When Hf2NbTl (P4/mmm) (face: (1 1 0)) is calculated with DFT-r2SCAN, the γ_(110) for the most stable termination is 1.32 J/m^2 and the electron work function ϕ of the (110) facet in its energetically favoured termination is 4.24 eV.

We ran DFT-r2SCAN on Sc₄AgZn₃ (R3̄m, no. 166) (face: (1 1 0)) and found that its γ_(110) for the most stable termination is 1.25 J/m^2 and its electron work function ϕ of the (110) facet in its energetically favoured termination is 3.79 eV.

When Sc₅Ru₄Au (P4/mmm, no. 123) (face: (1 1 0)) is calculated with DFT-r2SCAN, the γ_(110) for the most stable termination is 1.52 J/m^2 and the electron work function ϕ of the (110) facet in its energetically favoured termination is 3.91 eV.

When Zr₃P (P4₂/n, no. 86) (face: (1 1 0)) is calculated with DFT-r2SCAN, the γ_(110) for the most stable termination is 1.76 J/m^2.